DFT results

InGaZnO4 (P2/m), Sn on Ga's site next to a vacancy of O, Ga and Zn ordered in rows, charge +1, on the O site with 2 Ga at 1.88 to 2.15 Å and 2 Zn at 1.97 Å, atom: O with 1 Ga at 1.86 Å, 2 Zn at 2.01 to 2.02 Å and 1 Sn at 2.25 Å, 2.3 Å from the defect by PBEsol ΔSCF on r2SCAN geometries (remark: such values missed their lab check) -> O 1s binding energy shift with respect to the corresponding site in the pristine bulk 0.55 eV, O 1s core-level shift with respect to the site-averaged pristine bulk value 0.65 eV